Crystal & Symmetry & Method & Remark & Result \\
\hline
CaPt$_8$P$_2$ & C2/m, #12 & r2SCAN & - & mean Bader charge (Ca) 1.48 e; mean Bader charge (Pt) -0.28 e; mean Bader charge (P) 0.39 e \\
C9H10NO12Tb & P-1 & HSE06 & 4f levels left out & calculated band gap 4.61 eV \\
YNbGa & P4/nmm, #129 & r2SCAN & - & field gradient Vzz (Y) -2.70 ×10²¹ V/m²; field gradient's asymmetry (Y) 0.00; field gradient Vzz (Nb) -2.77 ×10²¹ V/m²; field gradient's asymmetry (Nb) 0.00; quadrupole coupling size (Nb) 21.4 MHz; highest NQR line (Nb) 3.57 MHz \\
In$_5$Ge & Cmmm, #65 & r2SCAN & - & mean Bader charge (In) 0.09 e; mean Bader charge (Ge) -0.46 e \\
La$_5$Ru$_3$In$_2$ & I2$_1$3, #199 & r2SCAN & - & interband ε2 (0.5 eV) 65; interband ε2 (0.75 eV) 37; interband ε2 (1 eV) 27; interband ε2 (1.25 eV) 27; interband ε2 (1.5 eV) 27; interband ε2 (2 eV) 25 \\
Cs$_2$Rb$_3$TlBr$_6$ & C2/m, #12 & r²SCAN+rVV10 & - & electrons per atom (filled shells, Tl 6p) 0.8; electrons per atom (filled shells, Br 4p) 5.7; band centre from the valence band top (filled shells, Br 4p) -0.89 eV \\
SrLa$_2$B$_{18}$ & P4/mmm, #123 & r2SCAN & - & bulk modulus 172 GPa \\
avogadrite (potassium tetrafluoroborate) & - & r2SCAN & - & field gradient Vzz (K) -0.83 ×10²¹ V/m²; field gradient's asymmetry (K) 0.98; quadrupole coupling size (K) 1.21 MHz; highest NQR line (K) 0.694 MHz; field gradient Vzz (B) -0.124 ×10²¹ V/m²; field gradient's asymmetry (B) 0.84 \\